Computed values

SCAN run on SnPS3, sheet finished: electron affinity = 4.23 eV
LAK run on Pt2Mo-type Ni2V (remark: doubtful: it includes the strain energy of another functional's geometry) finished: formation energy = -0.13 eV/atom
GGA-PBE run on LaB6 (Pm-3m), +1.5% shear strain between [110] and [001] finished: density of states within about 0.2 eV of the Fermi level = 0.136 states/eV per atom, energy relative to the unstrained cell = 0.687 meV/atom, shear stress = 1.397 GPa
GGA-PBEsol run on WC-type vanadium nitride finished: lattice constant a = 2.719 Å, lattice constant c = 2.631 Å, density = 6.400 g/cm³, mean distance to the nearest neighbour = 2.048 Å [measured: VN (Fm-3m): density = 6 g/cm³]